Q: What does ωB97M-V//ωB97X-D3(BJ) give for the gas-phase dissociation Ti(NH2)2(NMe2)2⁺ → Ti(NH2)(NMe2)2 + NH2⁺ (remark: not checked against measurements)?
A: The dissociation energy at 0 K is 7.78 eV.

Q: What does ωB97M-V//ωB97X-D3(BJ) give for the gas-phase dissociation Ru(allyl)Br(CO)2⁺ → RuBr(CO)2 + allyl⁺ (remark: not checked against measurements)?
A: The dissociation energy at 0 K is 2.26 eV.

Task: estimate the ωB97M-V//ωB97X-D3(BJ) result for the gas-phase dissociation Ta(NtBu)F2⁻ → Ta(NtBu)F⁻ + F (remark: not checked against measurements).
Answer: dissociation energy at 0 K 6.68 eV

Q: What does ωB97M-V//ωB97X-D3(BJ) give for removal of one neutral fluorine atom from CF₃CH₂OCF₂CHF₂⁺ in vacuum to leave CHF₂CFOCH₂CF₃⁺ (parent molecule: 1,1,2,2-tetrafluoroethyl 2,2,2-trifluoroethyl ether) (remark: not checked against measurements)?
A: The dissociation energy at 0 K is 1.69 eV.